Calculated properties

## Ge2Mo5Zr (P-4m2)
r2SCAN results
ΔH_f: -0.21 eV/atom

## GaPS2Y4 (P2/m)
r2SCAN+SOC results
ΔH_f: -1.81 eV/atom

## MoPd3 (I4/mmm)
PBEsol results
ΔH_f: -0.09 eV/atom

## In2PSb (C2/m)
SOGGA11 results
ΔH_f: -0.14 eV/atom

## Cd3MgS4 (P-4m2)
PBEsol results
ΔH_f: -0.82 eV/atom

## AgO4Os (I-4)
PBEsol results
remark: doubtful
ΔH_f: -0.62 eV/atom

## LiYBr4 (C2/m)
rVV10 results
ΔH_f: -2.04 eV/atom

## GeRh2SiZn4 (P-6m2)
HSE06 results
ΔH_f: -0.48 eV/atom